Crystal  Symmetry  Case  Functional  Average DOS within approximately ±0.4 eV of the Fermi level [states/eV per atom]
monoclinic ordered Hf₀.₂₅Zr₀.₂₅Ti₀.₅Si₀.₅Ge₀.₅  Pm  1/1 superlattice  DFT-PBE  0.392